Calculated properties

Calculations on Au2SiBi (space group No. 166) with r2SCAN meta-GGA yield a (ρλ)_max (worst transport axis) of 9.96 ×10⁻¹⁶ Ω m².
Calculations on Sn4SI6 (space group C2/m) with r2SCAN+rVV10 yield an occupied I 5p band centre relative to the VBM of -2.20 eV.
With r2SCAN meta-GGA, we obtain for AgLi (space group No. 141) a D(EF) of 0.32 per eV per atom.
With r2SCAN meta-GGA, we obtain for Ga2PtMg2 (space group No. 12) a bare conduction-electron plasma energy Ep of 5.91 eV, a smallest principal Drude plasma energy ħω_p of 4.55 eV, a lowest bulk plasmon energy of 14.14 eV, a Q_LSP (−ε′/ε″) at 633 nm of 0.77, a solar absorptivity of the opaque material of 29 % and a luminous transmittance T_lum for a 10 nm thin film of 29 %.
With r2SCAN+U, we obtain for PtFe2Ba3O9 (space group No. 164) a mean atomic volume of 13 Å^3/atom.
With r2SCAN meta-GGA, we obtain for Ti2PdGe2 (space group C2/m) a ΔEf of -0.6 eV per atom.
Calculations on double perovskite TmSr2SbO6 with r2SCAN meta-GGA yield an average QTAIM charge of Sr of 1.62 e, an average QTAIM charge of Tm of 2.18 e, an average QTAIM charge of Sb of 3.06 e and an average QTAIM charge of O of -1.41 e.
Calculations on Mo6NbTa (space group No. 123) with r2SCAN meta-GGA yield a mean atomic volume of 16 Å^3/atom.